First-principles data

A surface Hf atom (bonded to 5 O, and to O of the adsorbate; 0.8 Å below the adsorbate-free surface's top heavy atom; one of 2 alike) beside intact adsorbed Si(OEt)4 on clean monoclinic HfO₂(001) surface (coverage 0.95 per nm²) was studied in PBEsol ΔSCF on r2SCAN+rVV10 geometries (remark: its lab check passed, but had no case like this; the surface is metastable, as it has a lower form; partly dissociated, with a bond stretched by over 18%; at best metastable, as a reacted form is lower; less sure for a transition metal in a compound), where its EB(Hf 4f7/2) − EB(substrate Hf 4f7/2) equals 0.02 eV.